Computed values

At the r2SCAN+rVV10 level, a 5-atom W cluster on the hydroxylated m-HfO₂ (1̄11) surface, with terminal and bridging OH coverages of 2.3 and 2.3 nm⁻² (minimum-energy piled-up or vertical arrangement) shows a minimum W-W interatomic distance in the cluster of 2.37 angstrom, a shortest adsorbate–O(surface) distance of 2.11 angstrom, an overall charge state of the cluster from Bader charge analysis of 0.82 e, a cluster net spin magnetic moment from Hirshfeld analysis of 0.0 μ_B and a cluster–support adhesion energy, E_adh (gas-phase cluster fixed in the adsorbed geometry as reference, positive for binding) of 7.60 eV.